- NdBi2 [Cmcm], (131) surface: r2SCAN+rVV10 work function Φ 3.9 eV
- orthorhombic Cu2GeTe2S(010) slab [Imm2, orthorhombic]: DFT (r2SCAN) work function Φ 4.9 eV
- orthorhombic VTiO4(100) slab [Cmmm, orthorhombic]: DFT-PBEsol work function Φ 5.7 eV
- tetragonal Ni2ThSi2(112) slab [P4/nmm, tetragonal], nonmagnetic calculation: DFT (r2SCAN) work function Φ 3.8 eV
- Sr3LaTi4N8 [P21/m], (001) surface: DFT (r2SCAN) work function Φ 2.3 eV
- trigonal VCrN2(10-10) slab [P-3m1, trigonal]: DFT (r2SCAN) work function Φ 4.5 eV
- orthorhombic ordered NiHg0.5Cd0.5(110) slab [Fdd2, orthorhombic]: DFT (r2SCAN) work function Φ 4.2 eV
- hexagonal Ti3GeN2(10-10) slab [P6_3/mmc, hexagonal]: DFT (r2SCAN) work function Φ 3.3 eV
- Fe4CoNi2 [R-3m], (21-37) surface: DFT (r2SCAN) work function Φ 4.2 eV
- Rh3AlBi2 [P-62m], (0001) surface: DFT (r2SCAN) work function Φ 4.2 eV
- monoclinic Al3IrHf2(10-1) slab [P2_1/m, monoclinic]: DFT (r2SCAN) work function Φ 4.0 eV
- orthorhombic VTiC2(010) slab [Pmmn, orthorhombic]: DFT (r2SCAN) work function Φ 4.1 eV
- orthorhombic VTiPb2O6(010) slab [Ima2, orthorhombic]: r2SCAN+U work function Φ 3.9 eV
- Pd2AgHg [I4/mmm], (112) surface: DFT (r2SCAN) work function Φ 4.7 eV
- trigonal Mg10N(10-15) slab [P-3m1, trigonal]: DFT (r2SCAN) work function Φ 3.6 eV
- cubic Hg2MgEr(331) slab [Fm-3m, cubic]: DFT (r2SCAN) work function Φ 3.9 eV